vdW-DF2 run on MoF6 adsorbed on bare θ-TaN(0001), ending in Ta, coverage 1.12 per nm², intact (remark: partly dissociated, with a bond stretched by over 18%; the surface is metastable, as it has a lower form; at best metastable, as a reacted form is lower in r2SCAN+rVV10) finished: shortest F-Ta bond length between adsorbate and surface = 2.02 Å